Q: What does optB88-vdW give for Pt on the Au site in Au₂Sn₃ [R3̄c] (1 in 12)?
A: The density of states within about 0.4 eV of the Fermi level is 0.451 states/eV per atom.

Q: What does WC give for a neutral Cl vacancy defect (site 1 of 2) in Cs₂NiCl₅ [I4mm] (32-atom cell) (remark: doubtful: the moment doesn't fit the electron count, so bands are partly filled on this k-mesh)?
A: The calculated widest gap near the Fermi level is 0.365 eV and the calculated gap between filled and empty levels is 0.000 eV.

Task: estimate the vdW-DF result for V₃Ni₂ [I4/mmm].
Answer: density of states within about 0.2 eV of the Fermi level 0.947 states/eV per atom

Q: What does r2SCAN give for Ni₇PtCu [Fmm2]?
A: The net magnetic moment is 0.6 μB/atom.

Q: What does LDA give for MgCd₃SeSTe₂ [Cm]?
A: The volume is 29 Å³/atom.

Q: What does HISS give for Al₂V₂O₇ [C2/c]?
A: The largest spin moment on one atom is 0.813 μB.

Q: What does HSE12s give for the (010) surface plane of Li₂ZrO₃ [Cmmm] (14.2 Å film)?
A: The electron affinity is 1.7 eV.

Q: What does rev-vdW-DF2 give for P substituting for C (site 1 of 2) in GeSiC [Cm] (1 in 12)?
A: The density of states within about 0.4 eV of the Fermi level is 0.127 states/eV per atom.

Q: What does r2SCAN+rVV10 give for Mn on the Cu site in CoAg₂Cu [Pmm2] (12.5% Mn)?
A: The largest spin moment on one atom is 4.138 μB.

Task: estimate the HSE06 result for La₇BiSb₂N₂ [I4/mmm].
Answer: formation energy -1.2 eV/atom

Task: estimate the RS-DDH result for FrAt [Pm3̄m].
Answer: calculated widest gap near the Fermi level 4.102 eV and calculated gap between filled and empty levels 4.102 eV

Task: estimate the LDA result for Cd2HgSSe2 [P3m1].
Answer: shear modulus (Hill average) 16.10 GPa, Young's modulus (Hill average) 44.25 GPa, elastic constant C11 85.43 GPa, elastic constant C12 47.91 GPa, elastic constant C13 42.83 GPa and elastic constant C33 91.13 GPa

Task: estimate the HSE06 result for Bi on the Ca site in β-Ca₃N₂ (1 in 18) (remark: doubtful: it includes the strain energy of another functional's geometry).
Answer: substitution energy 2.8 eV

Task: estimate the r2SCAN result for Pd₅CuIn₄ [P4/mmm].
Answer: formation energy -0.5 eV/atom

Q: What does PBEsol+DMFT give for Pd4NiCu3 [P4/mmm]?
A: The largest lasting moment of a d shell in the paramagnet is 0.908 μB and the largest instantaneous moment of a d shell is 1.056 μB.

Task: estimate the r2SCAN result for the (112̄0) surface plane of Ba₂Pd₆GeAs [R3̄m] (6.7 Å film).
Answer: density of states within about 0.2 eV of the Fermi level 0.411 states/eV per atom